[transition-state theory on HSE06-D3(BJ)//r2SCAN+rVV10] hydroxylated ZrO2(001) of the monoclinic phase, with 7.5 bridging OH groups per nm², reaction O-Zr(NMe2)3* + H2O → O-Zr(NMe2)2(OH)* + HNMe2 (co-reactant's ligand exchange; following O-H* + Zr(NMe2)4 → O-Zr(NMe2)3* + HNMe2; the grafted Zr is bonded to two O and one OH of the surface), 1.07 nm² cell (remark: r2SCAN+rVV10 missed its lab check on barriers; a higher saddle may lie on the way; a lower path may exist; the barrier may be largely the molecule's release from another site): base-10 logarithm of the forward reaction rate (s⁻¹ per vacant site) for the gaseous reactant at 1 Torr and 100 °C = 4.0, base-10 logarithm of the forward reaction rate (s⁻¹ per vacant site) for the gaseous reactant at 1 Torr and 200 °C = 3.5, base-10 logarithm of the forward reaction rate (s⁻¹ per vacant site) for the gaseous reactant at 1 Torr and 300 °C = 3.2, base-10 logarithm of the forward reaction rate (s⁻¹ per vacant site) for the gaseous reactant at 1 Torr and 400 °C = 3.0, log10 of the first-order rate constant in s⁻¹ for barrier crossing from the adsorbed state at 100 °C = 4.2, log10 of the first-order rate constant in s⁻¹ for barrier crossing from the adsorbed state at 200 °C = 6.0
[r2SCAN+rVV10] amorphous SiO2 with 4.1 OH per nm², reaction (O)2Si(OEt)2* + H2O → (O)2Si(OH)(OEt)* + EtOH (co-reactant's ligand exchange; following O-H* + Si(OEt)4 → O-Si(OEt)3* + EtOH and then O-H* + O-Si(OEt)3* → (O)2Si(OEt)2* + EtOH; the grafted Si is bonded to two O of the surface), 1.45 nm² cell (remark: one patch of a glass that a learned potential made): ΔZPE (adsorbed reactants → transition state) = -0.09 eV, zero-point energy correction to the transition-state energy relative to the separated reactants = 0.01 eV, zero-point vibrational energy (ZPVE) correction to the adsorption energy prior to reaction = 0.09 eV, ΔE_ZPE of reaction, separated products minus separated reactants = 0.03 eV
[RPBE//rev-vdW-DF2] the reaction Ti(CH2)(CH3)Cp2* → Ti(CH3)Cp2* + CH2* on Si/Ti-terminated C54-TiSi2(131) (axes a < b < c) (remark: an adsorbate's ring lies on the surface, and has nearly left its metal; a lower path, on which other bonds change too, may exist): energy barrier for the surface reaction from the adsorbed initial state = 1.09 eV
[r2SCAN] Ti substituting for Al at the Σ5 (210)[001] symmetric tilt grain boundary in CsCl-type RuAl, 0.84 solute atoms per nm² (remark: not checked against measurements; the solute's site lies off the boundary plane): segregation energy at the most favorable site relative to the corresponding bulk RuAl site, negative if segregating = 0.00 eV
[PBEsol ΔSCF on r2SCAN geometries] TiN(001)/monoclinic HfO2(010)/TiN(001) capacitor with excess oxygen (7.5 atoms/nm²), Hf atom (bonded to 6 O at 1.94 to 2.23 Å; 2.9 Å from the defect's centre; 3.0 Å into the monoclinic HfO2(010) from the electrode's outer plane) at H on O's site (2.0 Å into the monoclinic HfO2(010) from the electrode's outer plane) in a stack (remark: atoms' shifts narrowly missed their lab check; one small model of the interface; includes a wider rearrangement of the stack; atoms move off their sites; the shift's zero is unsure by a few tenths of an eV; the frozen core made Hf's shifts 21% too large in test molecules): Hf 4f binding energy shift referenced to the average in defect-free monoclinic HfO2(010) at 3–5.5 Å from the metal = -0.18 eV, initial-state Hf 4f binding-energy shift with respect to the mean peak position 3–5.5 Å from the metal in monoclinic HfO2(010) without the defect = -0.12 eV, final-state contribution to the Hf 4f core-level shift relative to the average line 3 to 5.5 Å from the metal in defect-free monoclinic HfO2(010) = -0.06 eV
[DD-PBE0] B substituting for Si at the Σ5 (210)[001] symmetric tilt grain boundary in diamond-cubic Si, charge 0, one solute atom per 0.99 nm² (remark: not checked against measurements; a carrier is delocalized, so it depends on the cell's size; its electronic state is unsure): segregation energy at the preferred site with respect to the substitutional position in bulk Si (negative = exothermic) = -0.15 eV
[r2SCAN with HSE06 band edges] HfZrO4 (P-1, No. 2), Co incorporated on the Zr sublattice (Co(Zr)), an ordered alloy, in the growth that favours it most, with chemical potentials relative to the elements of -1.77 eV for Co and -9.04 eV for Zr (remark: not checked against measurements): ΔE_f(q = +1) with the Fermi energy at the VBM = 1.96 eV, ΔE_f(q = 0) with the Fermi energy at the VBM = 2.84 eV, ΔE_f(q = -1) with the Fermi energy at the VBM = 4.17 eV, ΔE_f(q = -2) with the Fermi energy at the VBM = 6.57 eV, ΔE_f(q = -3) with the Fermi energy at the VBM = 11.80 eV, defect formation energy E^f for a mid-gap Fermi level = 1.19 eV
[RPBE+D4] diffusion of the interstitial O in bulk θ-CuAl2 (remark: the same calculation in r2SCAN missed its lab check): energy barrier for migration = 1.31 eV
[r2SCAN] Ir (Fm-3m, No. 225), cleavage fracture on a (111) plane decorated with Y_Ir substitutional defects, 3.91 Y per nm² or 1 per 4 primitive cells of the plane, neutral cell, cut between atomic planes 2.22 Å apart, with Y in the crystal before cleaving: Bader charge on Y = 1.62 e, shortest Y-Ir interatomic distance = 2.718 angstrom, expansion perpendicular to the sheet = 0.20 angstrom
[harmonic transition-state theory on optB88-vdW//rev-vdW-DF2] reaction Al(N(CH3)2)3* → Al(N(CH3)2)2* + N(CH3)2* on Al/Sc-terminated Al3Sc(111) precovered with 2.0 acac per nm², 2.03 nm² cell, acac: acetylacetonate (remark: the same calculation in rev-vdW-DF2 missed its lab check on clean surfaces' barriers; the layer rearranges into a higher form than its reference, and a lower one may exist; may be too fast, as any rise to the separated fragments isn't counted): log10 k_f(200 °C) in s⁻¹ = 4.8, log10 k_f(300 °C) in s⁻¹ = 6.3, log10 k_f(400 °C) in s⁻¹ = 7.3
[LAK on r2SCAN geometries] In-Ga-Zn oxide (amorphous, 1:2:1 metal atomic ratio), O atom (bonded to 1 In and 3 Ga at 1.88 to 2.38 Å), defect-free, quenched sample 7 (remark: such values missed their lab check; a learned potential made the glass): ¹⁷O quadrupole coupling constant (C_Q) = 2.08 MHz
[PW6B95-D3(BJ)//ωB97X-D3(BJ)] the gas-phase ligand exchange GeH4 + SiCl4 → GeH3Cl + SiHCl3 (remark: not checked against measurements): 298 K activation enthalpy for the singlet channel measured from the separated-reactant asymptote = 189.2 kJ/mol
[LAK on r2SCAN geometries] amorphous Ga-Zn oxide (Ga:Zn = 1:1), O atom (bonded to 2 Ga and 1 Zn; 3.67 Å from the defect) at interstitial H (charge +1; as a hydroxyl; nearest metals Zn at 2.5 Å, Ga at 2.5 Å, Zn at 2.5 Å, Zn at 2.6 Å and Ga at 2.8 Å) (remark: such values missed their lab check; a learned potential made the glass; includes a lasting rearrangement of the glass): ¹⁷O quadrupole coupling constant (C_Q) = 5.39 MHz
[rev-vdW-DF2//r2SCAN+rVV10] trisilylamine adsorbed on amorphous HfO2 with 6.7 F per nm², coverage 0.84 per nm², intact (remark: not checked against measurements; one small patch, and a learned potential made the glass; the surface is metastable, as it has a lower form): energy of adsorption, negative when adsorption is favorable = -0.87 eV
[rev-vdW-DF2] BN (P63/mmc, No. 194), layered hexagonal structure, in tension along [10-10], other stresses relaxed: true stress at 13.8% tensile strain = 81.4 GPa, true stress at 15% tensile strain = 85.2 GPa, true stress at 17.5% tensile strain = 87.0 GPa, true stress at 20% tensile strain = 85.5 GPa, true stress at 22.5% tensile strain = 80.2 GPa
[r2SCAN] Ge at the (21-31) twin boundary in hcp Ru, one solute atom per 0.93 nm² (remark: not checked against measurements; the host has moments that may be an artifact): free-surface segregation energy, ΔE_seg^FS, relative to substitutional solute in bulk Ru, for the lowest-energy site on either fracture surface (negative = segregation favored) = -2.50 eV